Computed values

compound	space group	functional	result
ordered Si0.5Sn0.5	I2_12_12_1	PET-OMat-S (machine-learned potential)	Voigt–Reuss–Hill shear modulus 33.32 GPa; VRH Young's modulus 82.73 GPa; Poisson's ratio νH in the Hill approximation 0.242; theoretical Vickers hardness (Hv, empirical model) 5.031 GPa; longitudinal wave velocity of the polycrystalline aggregate 4.702 km/s; vt (polycrystal) 2.745 km/s
EuZrGeO5	P-1	PBE+U	largest atomic spin magnetic moment 6.730 μ_B